TASK gives NaHf2Cl6 (sodium hafnium chloride) in No. 162 a near-Fermi-level density of states (DOS, window half-width ≈ 0.2 eV) of 0.857 states/eV per atom. hybrid DFT (HSE06) gives Ti6PtIn intermetallic in No. 200 (P = 3 GPa) a near-Fermi-level density of states (DOS, window half-width ≈ 0.2 eV) of 0.597 states/eV per atom. DFT (r2SCAN) predicts that InGeP in R3m has a near-Fermi-level density of states (DOS, window half-width ≈ 0.2 eV) of 0.287 states/eV per atom, a mean magnitude of the group velocity on the Fermi surface of 8.161 10⁵ m/s and an energy relative to the P63mc phase of -1.30 meV per atom. MS2 predicts that CoPtNi2Si4 (cobalt platinum nickel silicide) in No. 6 (uniaxially strained by -1% along [100]) has a near-Fermi-level density of states (DOS, window half-width ≈ 0.2 eV) of 0.261 states/eV per atom. rVV10+SOC predicts that Sc2MnRu3 intermetallic in No. 164 has a near-Fermi-level density of states (DOS, window half-width ≈ 0.2 eV) of 0.787 states/eV per atom, a largest atomic spin magnetic moment of 2.618 Bohr magnetons and a maximum magnitude of the site-projected orbital moment of 0.045 Bohr magnetons. PBEsol+SOC gives PuSn intermetallic in No. 225 (remark: not the ground state) a near-Fermi-level density of states (DOS, window half-width ≈ 0.2 eV) of 3.876 states/eV per atom, a largest atomic spin magnetic moment of 4.553 Bohr magnetons and a maximum magnitude of the site-projected orbital moment of 3.192 Bohr magnetons. BLYP gives TaAg in P4/nmm (on the lattice of TaPd) a near-Fermi-level density of states (DOS, window half-width ≈ 0.2 eV) of 0.796 states/eV per atom and a mean magnitude of the group velocity on the Fermi surface of 4.244 10⁵ m/s. DFT (PBEsol) predicts that tetragonal BCr2 has a near-Fermi-level density of states (DOS, window half-width ≈ 0.2 eV) of 0.866 states/eV per atom. MS2 predicts that Al3S2 (aluminum sulfide) in No. 166 has a near-Fermi-level density of states (DOS, window half-width ≈ 0.2 eV) of 0.408 states/eV per atom. DFT (r2SCAN) gives Ir2PtAl3 intermetallic in No. 65 (remark: doubtful: the average over energy may be far from the value at the Fermi level itself, and can even change the other way) a near-Fermi-level density of states (DOS, window half-width ≈ 0.2 eV) of 0.182 states/eV per atom. DFT (r2SCAN) gives PdTlSe (palladium thallium selenide) in No. 12 a near-Fermi-level density of states (DOS, window half-width ≈ 0.2 eV) of 0.098 states/eV per atom. rev-vdW-DF2 predicts that Pt2ZnGe2 (platinum zinc germanide) in No. 164 (P = 8 GPa) has a near-Fermi-level density of states (DOS, window half-width ≈ 0.2 eV) of 0.405 states/eV per atom.